Computed values

interstitial Si near the interface of Si4O5N2 on Si(001) (0.3 Å from interface 1 on the a-Si4O5N2 side, q = +2: 1 N + 3 Si neighbours, q = -2: 1 O + 2 Si neighbours) was studied in hybrid DFT (HSE06) (remark: one site in one model; one charge is only metastable; includes a wider rearrangement of the stack; the defect moves or rebonds away from this site; not converged with the cell's size; this method missed its lab check; includes rebonding), where its defect level for the vertical transition from charge +1 to 0, measured from the silicon valence band edge equals 1.07 eV, its structural relaxation energy after vertical charging, q = +1 to q = 0 equals 2.22 eV and its ΔQ (+1/0) equals 24.5 amu^½ Å. interstitial H near the interfaces of the HfO2/SiO2/Si(001) structure (interface 1: SiO2/top Si(001) face, depth into amorphous SiO2: 1.4 Å, bonded neighbors: 2 Si (charge +1), 1 Si (charge -1)) was studied in hybrid DFT (HSE06) (remark: one site in one model; its rebonding leaves an atom further out short of a bond; its depth differs with its charge; this method missed its lab check; includes rebonding), where its defect level for the vertical transition from charge 0 to +1, measured from the silicon valence band edge equals 0.14 eV, its structural relaxation energy after vertical charging, q = 0 to q = +1 equals 0.45 eV and its ΔQ (+1/0) equals 9.2 amu^½ Å.